DFT results

crystal & symmetry & case & theory & remark & result \\
\hline
KScZr$_{2}$O$_{6}$ & Amm2, no. 38 & - & DFT-PBE & - & a-axis lattice constant 8.265 Å; b 5.750 Å; lattice constant c 6.071 Å; density 4.172 g/cm³; average distance from each atom to its closest neighbor 2.100 Å \\
TiNb$_{3}$Ru$_{4}$ & P4/mmm, no. 123 & -2.4% biaxial strain in the (001) plane & SevenNet-0 (machine-learned potential) & - & volume 15.7 Å3/atom \\
MoSeTe & - & free-standing 2D crystal, -1.5% uniaxial strain along a shortest lattice vector & HSE06@PBE & doubtful & EA 3.06 eV \\
Li$_{2}$CuF$_{4}$ & P2$_{1}$/c, no. 14 & - & PBE+U & - & hole effective mass (harmonic mean over directions) 4.077 m_0; max. atomic spin moment m$_{s}$ 0.810 μB \\
NaIn$_{2}$ & I4/mmm, no. 139 & - & WC & - & density of states within about 0.2 eV of the Fermi energy 0.320 states/eV per atom; Fermi velocity averaged over the Fermi surface 9.190 10⁵ m/s \\
TaMoN2 & C2/m & -2.4% uniaxial strain along [010], other dimensions held & DFT-PBE & - & average distance from each atom to its closest neighbor 2.180 Å; d$_{min}$(Ta–first shell) 2.173 Å; largest Ta–ligand distance in the first coordination shell 2.236 Å \\
Pt3Ni2Ge2Si3 & Cmmm & - & DFT (LDA) & - & volume 14.2 Å3/atom \\
Ge$_{2}$Bi$_{2}$Te$_{5}$ & Cm, no. 8 & - & GW (G0W0@PBE) & doubtful: the k-points may have missed a band edge, or a crossing of bands & calculated lowest direct bandgap 0.454 eV \\